Computed values

HfSi(210)–TiN(001) interface by r2SCAN+rVV10 => W_sep 1.78 J m-2, work of adhesion (limited to the metal's work of cohesion) 1.78 J m-2, Young contact angle θY 90 deg, interlayer distance at the interface 1.88 angstrom
In0.0625Ga0.9375Sb/Al0.25Ga0.75Sb on a (001) GaSb substrate by HSE06 + spin-orbit coupling => conduction band offset of Al0.25Ga0.75Sb with respect to In0.0625Ga0.9375Sb 0.247 eV, valence band offset of In0.0625Ga0.9375Sb with respect to Al0.25Ga0.75Sb 0.134 eV, calculated bandgap of In0.0625Ga0.9375Sb 0.499 eV, calculated bandgap of Al0.25Ga0.75Sb 0.880 eV